## O vacancy near the interface of SiO2 on the polar faces of 4H-SiC, 3.1 Å into the amorphous SiO2 from interface 1, the Si face, (0001), of 4H-SiC against SiO2, total charge 0, reaction: Si-Si + H2 → Si-H + H-Si
RPBE results
remark: one path at one site in one model; not checked against measurements
forward energy barrier: 1.52 eV
reverse energy barrier: 2.31 eV
reaction energy: -0.79 eV

## Si dangling bond with mixed back-bonding (two O, one Si) near SiO2-covered Si(001), model 2, 0.9 Å into the amorphous SiO2 from interface 1, total charge 0, reaction: Si-H + HCl → Si-Cl + H2
r²SCAN results
remark: one path at one site in one model; not checked against measurements
forward energy barrier: 1.44 eV
reverse energy barrier: 1.39 eV
reaction energy: 0.05 eV